AgBr (space group F-43m), +1.5% biaxial strain in the (001) plane / PBEsol+D3(BJ) / harmonic average of the effective mass of holes over crystal directions 0.442 m0 / ΔE vs. the undeformed cell 0.089 meV per atom / average of the two in-plane principal stresses (tension taken as positive) 0.045 GPa [observed: unstrained AgBr (Fm-3m): hole mass 0.79 m_e (single crystal, polaron mass; one of two values from band anisotropy, cyclotron resonance)]
Sr2Ni5Cd5 (space group P-6m2) / DFT-PBE (remark: doubtful) / DOS within ~0.4 eV of EF 0.741 states/eV per atom
Ni4AuAgSn4 (space group Pm) / SevenNet-l3i5 (machine-learned potential) / arithmetic mean of the Voigt and Reuss shear moduli 22.92 GPa / aggregate Young's modulus Y (VRH) 63.94 GPa / Poisson's ratio (Hill) 0.395 / longitudinal sound speed in the polycrystalline material 3.697 km s⁻¹ / transverse elastic wave velocity in the polycrystal 1.539 km s⁻¹ / Debye temperature (elastic) 200.0 K
HfZrCN (space group P4/mmm), at 1.5 GPa / DFT-PBEsol / DOS within ~0.2 eV of EF 0.233 states/eV per atom / average electron speed at the Fermi level 8.542 10⁵ m/s
CsBa2AsCl2 (space group P-6m2), +2.25% uniaxial strain along [11-20], other dimensions held / HSE06@PBE / theoretical bandgap energy 1.62 eV
FePtPdNi (space group Pmmm), -3% biaxial strain in the (010) plane / SevenNet-l3i5 (machine-learned potential) / cell volume per atom 13.4 A^3/atom
fluorite-type PtGa2 (space group Fm-3m) / MS2 / theoretical bandgap energy 0.00 eV [observed: band gap 0 eV (CaF2 type, a metal, no gap)]
SnSi3 (space group P3m1), at 1.5 GPa / rev-vdW-DF2 / DOS within ~0.4 eV of EF 0.160 states/eV per atom
Ag5NiSn2 (space group Pmm2), +2% uniaxial strain along [100] / LAK / DOS within ~0.2 eV of EF 0.342 states/eV per atom
Fe (space group Im-3m), started as Fmmm / DFT (LDA) / B0 254 GPa [observed: bulk modulus 165 GPa]
Ag3Cu5O4 (space group Cm), +3% biaxial strain in the (001) plane, other dimensions held / DFT-PBEsol / theoretical minimum direct band gap 0.269 eV
ordered Ge0.5Sn0.5O (space group P4mm) / optB88-vdW / cell volume per atom 17.4 A^3/atom
Cd5ZnS6 (space group R3), -3% biaxial strain in the (0001) plane / DFT-PBEsol / conduction-band effective mass 0.13 m0
2H-WSe2 (space group P63/mmc), +3% biaxial strain in the (0001) plane / PBE+D3(BJ) (remark: doubtful) / average ε∞ 13.42 / zero-frequency electronic refractive index (directional average) 3.664 [observed: unstrained WSe2 (P63/mmc): refractive index 4.5]
montroydite (HgO) (space group Pnma), +2.25% shear strain between [001] and [100] / PBEsol+D3(BJ) / harmonic average of the effective mass of holes over crystal directions 1.240 m0
CoPd (space group P4/mmm), +1% biaxial strain in the (001) plane / DFT-PBEsol / cell volume per atom 12.9 A^3/atom
BaCaO2 (space group P-6m2) / r2SCAN+D3(BJ) / ΔEf -2.84 eV atom⁻¹
InBi (space group Immm), -0.5% uniaxial strain along [100] / DFT-PBE / DOS within ~0.2 eV of EF 0.442 states/eV per atom / average electron speed at the Fermi level 11.62 10⁵ m/s
ordered Sn0.5Ge0.5Se (space group Pmn21), -0.75% biaxial strain in the (010) plane / DFT (LDA) / ΔE vs. the undeformed cell 0.877 meV per atom / average of the two in-plane principal stresses (tension taken as positive) -0.790 GPa
Ga3AlP4 (space group Amm2), at 3 GPa / DFT (LDA) / theoretical minimum direct band gap 1.433 eV
SnSSe, 2D slab / GLLB-SC / harmonic average of the effective mass of holes over crystal directions 0.405 m0
Ni6GaAl (space group P4/mmm), at 3 GPa / DFT-PBEsol / cell volume per atom 10.8 A^3/atom
ScTaO4 (space group Pnc2) / r2SCAN+rVV10 / conduction-band effective mass 1.43 m0
Hf3InN4 (space group Pm-3m) / DFT-PBEsol / cell volume per atom 11.8 A^3/atom
Ca2ZnAs2 (space group I4/mmm) / DFT-PBEsol (remark: doubtful: the cell is unstable against strain in DFT) / elastic constant C11 82.04 GPa / elastic constant C12 28.57 GPa / elastic constant C13 7.13 GPa / elastic constant C33 97.02 GPa / elastic constant C44 -5.38 GPa
ordered In0.5Ga0.5Se (space group I222), -0.5% uniaxial strain along [010] / DFT-PBEsol / cell volume per atom 24.4 A^3/atom
ScYAlN3 (space group P3m1) / PET-OMAD-S (machine-learned potential) / ΔEf -1.43 eV atom⁻¹
GeSi9 (space group R3m) / DFT-PBE / conduction-band effective mass 0.27 m0
LiCa3MgB3N6 (space group R-3m), +2.4% biaxial strain in the (0001) plane / SevenNet-l3i5+D3(BJ) (machine-learned potential) / ΔE vs. the undeformed cell 7.560 meV per atom / average of the two in-plane principal stresses (tension taken as positive) 4.122 GPa
Al6MoO12 (space group R-3) / DFT-PBEsol / cell volume per atom 9.1 A^3/atom
rock salt SrO (space group Fm-3m), at 5 GPa / B3LYP / theoretical minimum direct band gap 5.368 eV [observed: SrO (NaCl type, Fm-3m) at ambient pressure: smallest direct gap 5.79 eV (single crystal, 2 K, direct gap at X point)]
AlVSe4, 2D slab, -0.75% biaxial strain in its plane / DFT-r2SCAN / work function φ 5.56 eV